First-principles data

monoclinic AuBr4Rb in P2_1/c, #14
functional: r2SCAN+rVV10
ρ: 5.11 g cm⁻³
decomposition energy (negative if stable): -26 meV atom⁻¹
cohesive energy per atom: 2.62 eV per atom
experimental value: AuBr4Rb (phase not stated): density = 4.92 g/cm³ (pycnometry)

tetragonal CrH4V in P4/mmm, #123
functional: DFT (r2SCAN)
ρ: 4.60 g cm⁻³
decomposition energy (negative if stable): -18 meV atom⁻¹
cohesive energy per atom: 3.08 eV per atom
DOS at EF: 0.23 per eV per atom

ThTaN3 in Pm-3m
functional: r2SCAN+rVV10
ρ: 11.49 g cm⁻³
decomposition energy (negative if stable): 227 meV atom⁻¹
cohesive energy per atom: 7.37 eV per atom

monoclinic NaO3P in P2_1, #4
functional: r2SCAN+rVV10
ρ: 2.70 g cm⁻³
decomposition energy (negative if stable): 47 meV atom⁻¹
cohesive energy per atom: 5.04 eV per atom
experimental value: NaO3P (phase not stated): density = 2.476 g/cm³ (described as glassy mass)

Na3Hg in P63/mmc
functional: r2SCAN+rVV10
ρ: 3.80 g cm⁻³
decomposition energy (negative if stable): 16 meV atom⁻¹
cohesive energy per atom: 1.15 eV per atom
DOS at EF: 0.41 per eV per atom
experimental value: density = 3.56 g/cm³ (α, Na3As type, 307 K, X-ray density from lattice parameters)

trigonal BiHMgSr in P-3m1, #164
functional: DFT (PBEsol)
ρ: 5.41 g cm⁻³

YCd2 in P6/mmm
functional: DFT (r2SCAN)
ρ: 7.14 g cm⁻³
decomposition energy (negative if stable): -34 meV atom⁻¹
cohesive energy per atom: 2.47 eV per atom
DOS at EF: 0.61 per eV per atom

SrFe2Al6Si3 in P6/mmm
functional: DFT (r2SCAN)
ρ: 3.76 g cm⁻³
decomposition energy (negative if stable): 4 meV atom⁻¹
cohesive energy per atom: 4.18 eV per atom
DOS at EF: 0.20 per eV per atom

orthorhombic B2RuY in Pnma, #62
functional: r2SCAN+rVV10
ρ: 7.11 g cm⁻³
decomposition energy (negative if stable): -8 meV atom⁻¹
cohesive energy per atom: 6.57 eV per atom
DOS at EF: 0.62 per eV per atom

NaCaHg2 in Fm-3m
functional: DFT (r2SCAN)
ρ: 7.57 g cm⁻³
decomposition energy (negative if stable): 35 meV atom⁻¹
cohesive energy per atom: 1.42 eV per atom
DOS at EF: 0.67 per eV per atom

tetragonal BaSe2Zr in P4/mmm, #123
functional: DFT (r2SCAN)
ρ: 5.61 g cm⁻³
decomposition energy (negative if stable): 574 meV atom⁻¹
cohesive energy per atom: 4.59 eV per atom
DOS at EF: 0.49 per eV per atom

orthorhombic CKNO in Pnma, #62
functional: DFT (r2SCAN)
ρ: 1.72 g cm⁻³
cohesive energy per atom: 5.10 eV per atom

tetragonal Al4MgSb5 in I-4, #82
functional: r2SCAN+rVV10
ρ: 4.11 g cm⁻³
decomposition energy (negative if stable): 79 meV atom⁻¹
cohesive energy per atom: 3.26 eV per atom
DOS at EF: 0.42 per eV per atom

NiSiTe in F-43m
functional: DFT (PBEsol)
ρ: 6.60 g cm⁻³
DOS at EF: 0.21 per eV per atom

tetragonal GeScZn2 in P4/mmm, #123
functional: DFT (r2SCAN)
ρ: 6.32 g cm⁻³
decomposition energy (negative if stable): 37 meV atom⁻¹
cohesive energy per atom: 3.15 eV per atom
DOS at EF: 0.26 per eV per atom

rhombohedral F3K8O in R-3m, #166
functional: r2SCAN+rVV10
ρ: 1.68 g cm⁻³
decomposition energy (negative if stable): 46 meV atom⁻¹
cohesive energy per atom: 2.81 eV per atom
DOS at EF: 0.20 per eV per atom